Calculated properties

Ga$_{2}$Hf$_{4}$N (P4/mmm, #123)
functional: r2SCAN
incompressibility: 137 GPa

BiCo$_{2}$Sc$_{5}$ (P4/mmm, #123)
functional: r2SCAN+rVV10
incompressibility: 75 GPa

Ni$_{2}$Ta$_{3}$Th (P6/mmm, #191)
functional: r2SCAN
incompressibility: 161 GPa

CoRu7 (P-6m2)
functional: r2SCAN
incompressibility: 313 GPa

CoNi (Pbcm)
functional: r2SCAN
incompressibility: 224 GPa

Ta7C3 (P63)
functional: r2SCAN
incompressibility: 261 GPa

Mo$_{4}$K$_{3}$O$_{12}$ (Im$\bar{3}$m, #229)
functional: r2SCAN
incompressibility: 215 GPa

Ti$_{5}$Sc$_{2}$B$_{8}$C$_{3}$ (P$\bar{3}$m1, #164)
functional: r2SCAN+rVV10
incompressibility: 238 GPa

Ti$_{2}$NiTe$_{4}$ (C2/m, #12)
functional: r2SCAN
incompressibility: 47 GPa

Ni$_{2}$Ti$_{4}$O (R3m, #160)
functional: r2SCAN
incompressibility: 175 GPa

ZnWTa$_{2}$ (Fm$\bar{3}$m, #225)
functional: r2SCAN
incompressibility: 211 GPa

W$_{7}$C$_{3}$ (P6$_{3}$, #173)
functional: r2SCAN
incompressibility: 349 GPa